Simulation summary

We ran PW6B95-D3(BJ)//ωB97X-D3(BJ) on the metathesis reaction MoOF4 + Al(CH3)2Cl → MoOClF3 + Al(CH3)2F in the gas phase (remark: not checked against measurements) and found that its Δ_rH(298 K) is -8.5 kJ mol⁻¹.
When the gas-phase reaction La(iPrCp)3 + NH3 → La(iPrCp)2(NH2) + iPrCpH is calculated with ωB97M(2)//PBE0-D3(BJ) (remark: not checked against measurements), the ΔH_rxn at 298 K is 136.9 kJ mol⁻¹.
When the gas-phase reaction Pb(OiPr)2 → PbH(OiPr) + Me2CO is calculated with CCSD(T)//PBE0-D3(BJ) (remark: not checked against measurements), the ΔH_rxn at 298 K is 117.1 kJ mol⁻¹.
When the gas-phase reaction SiI3CH2CHCH2 → SiI2CH2CHCH2 + I is calculated with r2SCAN-D4//PBE0-D3(BJ) (remark: not checked against measurements), the Δ_rH(298 K) is 276.0 kJ mol⁻¹.
When ScBr3 + HI → ScBr2I + HBr (gas-phase protonolysis) is calculated with CCSD(T)//ωB97X-D3(BJ) (remark: the same calculation in ωB97M-V missed its lab check on transition metals' reaction enthalpies), the Δ_rH(298 K) is 11.3 kJ mol⁻¹.
We ran CCSD(T)//PBE0-D3(BJ) on the gas-phase reaction Bi(NMe2)3 + HF → BiF(NMe2)2 + HNMe2 (remark: not checked against measurements) and found that its ΔH_rxn at 298 K is -55.8 kJ mol⁻¹.
When the gas-phase reaction BMe2(NHiPr) → BMe2(NH2) + propene is calculated with r2SCAN-D4//PBE0-D3(BJ) (remark: not checked against measurements), the ΔH_rxn at 298 K is 71.0 kJ mol⁻¹.
When the gas-phase reaction BMe2(O2CH) → BHMe2 + CO2 is calculated with CCSD(T)//PBE0-D3(BJ) (remark: not checked against measurements), the ΔH_rxn at 298 K is 79.3 kJ mol⁻¹.